Calculated properties

According to HSE06+D3(BJ), alpha-SnO in P4/nmm (+2.4% uniaxial strain along [110]) has a theoretical E<sub>gap</sub> of 0.26 eV. As measured, unstrained SnO (P4/nmm) has a band gap of 0.7 eV (indirect, optical absorption).
According to GGA-PBEsol, MnCo<sub>5</sub>P in P4/mmm, no. 123 has a density of states N(E) averaged over approximately E<sub>F</sub> ± 0.2 eV of 1.059 states/eV per atom, a degree of spin polarisation around E<sub>F</sub> of 26.79 %, a largest local magnetic moment (spin contribution) of 1.381 Bohr magnetons, a MAE (positive for easy axis) of 0.030 meV/atom, a MAE density (easy axis if positive) of 0.465 MJ/m³ and an atomic orbital magnetic moment (most magnetic element) of 0.021 Bohr magnetons.
At the GGA-PBEsol level, Ca2Fe2Pb2C in C2/m shows a density of states N(E) averaged over approximately E<sub>F</sub> ± 0.2 eV of 0.549 states/eV per atom.
According to rVV10, MnCoCd<sub>2</sub> in P4/mmm, no. 123 has a mean atomic volume of 16.6 A^3/atom.
According to r²SCAN, SnCd<sub>3</sub>Se<sub>4</sub> in Pmmm, no. 47 has a mean atomic volume of 24.0 A^3/atom.
According to PET-MAD-S 1.6+D3(BJ) (machine-learned potential), C<sub>4</sub>H<sub>15</sub>B<sub>11</sub>Br<sub>6</sub>Pb in P-1, no. 2 has a min. optical phonon freq. at Γ (imag. as negative) of 19.41 cm⁻¹.
According to WC, GaBN2 in P3m1 (+1% biaxial strain in the (0001) plane) has an electron effective mass m* of 0.36 m₀.
According to r²SCAN, Ca<sub>3</sub>YTe<sub>4</sub> in Cmmm, no. 65 has a Debye temperature from elastic wave velocities of 256.8 K.